Simulation summary

According to PBEsol+D3(BJ), Na1 Rb1 S1 (space group #129) has a theoretical minimum direct band gap of 2.690 eV.
At the SCAN0 level, ZnInAlO4 (space group Imma) shows a theoretical VBM–CBM gap of 4.92 eV.
According to r²SCAN, Ti2RhAl3 (space group P3m1) has a theoretical VBM–CBM gap of 0.00 eV.
At the Stillinger-Weber (force field) level, Cd6 Hg1 Se3 Te4 (space group #160) shows a volume per atom of 31.2 A^3/atom.
At the TASK level, I4 Na2 Pb1 (space group #65) ((001)-plane biaxial strain: -2.4%) shows a theoretical VBM–CBM gap of 3.98 eV.
At the GGA-PBEsol level, Ta1 Zn1 (space group #123) shows a bulk modulus of 173 GPa.
According to r²SCAN, Ca1 Ir1 O6 Rh1 (space group #149) has a ΔH_f of -1.37 eV atom⁻¹.
At the PET-MAD-S 1.6 (machine-learned potential) level, Mg2 Pb1 S4 Sn1 (space group #10) shows a volume per atom of 21.7 A^3/atom.
According to HSE, P1 Si2 Ti3 Zr3 (space group #189) has a ΔH_f of -1.06 eV atom⁻¹.
According to SOGGA11, Ga1 Sc1 Te3 (space group #36) has a hole effective mass (harmonic mean over directions) of 0.306 m₀.
According to HSE, BiGaO3 (space group Cm) (-1% biaxial strain in the (001) plane) has a theoretical VBM–CBM gap of 3.37 eV.
According to vdW-DF-cx, Al1 O4 Rb1 Si1 (space group #82) has a ΔH_f of -2.82 eV atom⁻¹.